Simulation summary

At the HSE06 hybrid DFT level, tetragonal Li₃SbSe₄ (#111) shows a formation enthalpy of -0.79 eV atom⁻¹.

At the r2SCAN meta-GGA level, tetragonal K₂SrTa₂O₇ (#139) shows a shear modulus of 61 GPa and a tensile modulus of 155 GPa.

According to r2SCAN meta-GGA, WMoNi6 (P4/mmm) has a magnetic moment of 0.00 μB/atom.

At the r2SCAN meta-GGA level, hexagonal Mn₃Ir₃Ga₂B (#189) shows a magnetic moment of 1.37 μB/atom.

According to r2SCAN meta-GGA, cubic TiCd (#221) (no spin) has a shear modulus of 45 GPa and a tensile modulus of 118 GPa.

According to r²SCAN+U, triclinic Mn₂FeWO₆ (#1) has a D_calc of 6.49 g/cm³ and a formation energy ΔEcp relative to the most competing phases of 28 meV/atom.

At the r²SCAN+U level, monoclinic nickel oxide hydroxide (#4) shows a magnetic moment of 0.25 μB/atom.

At the r2SCAN meta-GGA level, tetragonal barium hydride chloride (#129) shows a magnetic moment of 0.00 μB/atom.

At the r2SCAN meta-GGA level, Lu2NiAs2 (P63/mmc) shows a formation enthalpy of -1.32 eV atom⁻¹.

According to HSE06 hybrid DFT, monoclinic CuAuI₄ (#15) has a computed smallest valence-to-conduction band separation at the same k-point of 0.77 eV, a D_calc of 5.67 g/cm³ and a formation energy ΔEcp relative to the most competing phases of 14 meV/atom.

According to r2SCAN meta-GGA, tetragonal RbY₄Se₄ (#139) has a formation enthalpy of -1.72 eV atom⁻¹.

According to r2SCAN meta-GGA, tetragonal Ba₃Hf₂O₇ (#139) has an atomic volume of 15.8 Å3/atom.